DFT results

Task: estimate the PBEsol ΔSCF on r2SCAN+rVV10 geometries result for a surface Hf atom (bonded to 5 O, and to F of the adsorbate; 4.0 Å below the adsorbate-free surface's top heavy atom) beside reacted XeF2 (split into Xe (with no bond to the surface) and 2 × F (on Hf)) on a-HfO2 (6.7 F/nm²) (adsorbed at an areal density of 0.84/nm²) (remark: its lab check passed, but had no case like this; one small patch, and a learned potential made the glass; the surface is metastable, as it has a lower form; other products may be lower; less sure for a transition metal in a compound).
Answer: Hf 4f7/2 core-level shift with respect to the substrate line 0.39 eV